DFT results

Crystal & Symmetry & Case & Functional & Remark & Result \\
\hline
diamond cubic Si & Fd-3m & germanium interstitial (Ge(i)), net spin 1 μB at charge +1 and 0 μB at charge 0, in a metastable form at charge +1 & DD-r2SCAN & one charge is never the lowest (negative U); one vibration describes it poorly; such barriers missed their lab check, and real ones can be far lower & Marcus barrier for electron capture in charge state +1 0.23 eV; Marcus barrier for hole capture in charge state 0 0.00 eV \\
a free-standing (001) film of 6 cation layers cut from polar orthorhombic (Pca21) ZrO2 & - & polar axis c, with 1 × (O added as a peroxide) on each face per 27 Å² cell, faces named by its polarization as cut & r2SCAN+rVV10 & not checked against measurements; the film left that phase as it relaxed, and what it became depends on the search & mean bond length of peroxide O bound to 2 cations (at the polarization's positive face) 2.21 Å; mean Bader charge of peroxide O bound to 2 cations (at the polarization's positive face) -0.68 e \\